amorphous SiO2 with 4.1 OH per nm², reaction O-H* + SiH3(NSi2H6) → O-SiH3* + disilazane (first ligand exchange), 1.45 nm² cell
functional: RPBE//r²SCAN+rVV10
remark: r2SCAN+rVV10 missed its lab check on barriers; one patch of a glass that a learned potential made
forward reaction barrier from the adsorbed state: 0.52 eV
transition-state energy relative to the separated reactants: 0.86 eV
ΔE‡_rev (adsorbed products): 1.03 eV
max(E_j − E_i) over all states i and later states j of the reaction path, including the desorbed state: 0.86 eV

Si(100)-(2×1), with one H on each dimer atom, etch step (*Si)Si(OH)3 + H2O2(g) → *Si(OH) + Si(OH)4(g) (H2O2 breaking the last Si-Si back bond; once the site has reacted with 2 H2O), 1.18 nm² cell
functional: ωB97M-V//r²SCAN+rVV10 with a CCSD(T) cluster correction
remark: r2SCAN+rVV10 missed its lab check on barriers; a lower path may exist
intrinsic barrier from the adsorbed state: 1.10 eV
transition-state energy relative to the separated reactants: 0.64 eV
barrier for the reverse step, starting from the adsorbed products: 6.52 eV